First-principles data

compound, symmetry, case, functional, remark, electron affinity χ [eV]
AgCu2AsS4, I-42m, "(001) surface, ending in half a plane of Cu over 2 S, from the bulk band edges", r2SCAN, -, 4.58
BaBi6O4(PO4)4(1-10) slab, P-1, "Bi termination above O, from the bulk band edges", r2SCAN, -, 2.45
Li3TaO4, P2/c, "(11-1) surface, ending in Li2O over LiO, 2 O, LiTa, 2 O, Ta and LiO, from the bulk band edges", HSE06, -, 1.06
Al7S10(10-10) slab, R32, "S (out of Al3S) termination above a half layer of S, Al (out of AlS), AlS2, S, S (out of AlS), a half layer of S, 3 Al (out of Al3S) and S, from the bulk band edges", HSE06, -, 3.42
BaFe2(P2O7)F2(010) slab, Pmmn, "a half layer of Fe termination above O, from the bulk band edges", HSE06, -, 1.39
FeSnF4, P-1, "(001) surface, ending in Sn over 2 F, from the bulk band edges", HSE06, -, 2.10
chalcopyrite Ga2AsP, I-42d, "(001) surface, ending in half a plane of Ga over AsP, from the bulk band edges", HSE06, -, 3.04
Sr6CaSn(BO3)6(10-11) slab, R-3, "Sr termination above 2 O, from the bulk band edges", HSE06, -, -0.14
half-Heusler TmNiBi(100) slab, -, "a half layer of Ni termination above TmBi, from the bulk band edges", r2SCAN, 4f levels left out, 3.35
Ga3AlN4(110) slab, P-43m, "GaAlN2 termination above Ga2N2, from the bulk band edges", r2SCAN, -, 3.30
Sb6O7(SO4)2(110) slab, Ccc2, "a half layer of O termination above S (out of OS), O, O (out of OS), O, Sb, a half layer of O and Sb, from the bulk band edges", r2SCAN, -, 4.56
K3ZnH5(100) slab, I4/mcm, "K termination above 2 H, from the bulk band edges", r2SCAN, -, -0.31